Simulation summary

rMS-RPBEl predicts that arsenic replacing nitrogen (As_N) (3-fold site) in HgCN2 (P2_1/c) (substituted fraction x = 1/16) (remark: doubtful: it includes the strain energy of another functional's geometry) has a substitution energy of -0.62 eV. WC predicts that a film, in (100) orientation, of Ni2InSn2 (~9 Å thick ({100} of the parent tetragonal lattice)) has a density of states N(E) averaged over approximately EF ± 0.2 eV of 0.452 states/eV per atom.